DFT results

At the MS-B86bl level, a (110) film of YScPd2 (about 7 Å thick) shows a computed energy band gap of 0.00 eV.
At the PBEsol level, a (100)-oriented SrPd2ZnAl surface (I-4m2, no. 119) (t_film = 6.3 Å) shows a computed energy band gap of 0.00 eV.
At the HISS+SOC level, a (101)-oriented Ba4SnP surface (P4/mmm, no. 123) (t_film = 13.7 Å) shows a computed energy band gap of 0.00 eV.
At the PBEsol level, Sc4FeCoSi2Ge2 (Cm, no. 8) shows a computed energy band gap of 0.00 eV.
According to HSE06, ordered Hf0.5Ti0.5Ag (Cmm2, no. 35) has a computed energy band gap of 0.00 eV.
According to r2SCAN, WNi6Cu5 (Cmmm, no. 65) has a computed energy band gap of 0.00 eV.
At the HSE06 level, Hf2TaTiO8 (C222) (remark: doubtful: the run may have ended in a false, metastable or unconverged electronic or spin state) shows a computed energy band gap of 1.50 eV.
According to BEEF-vdW, a (110)-oriented LiZrPtGa surface (F-43m, no. 216) (t_film = 4.4 Å) has a computed energy band gap of 0.00 eV.